First-principles data

Formula, Symmetry, Functional, Average DOS within approximately ±0.2 eV of the Fermi level [states/eV per atom], Spin polarization around the Fermi energy [%], Maximum site-projected spin moment [Bohr magnetons]
Co3NiCu3Zn, P-6m2, r²SCAN, 0.673, -51.05, 1.810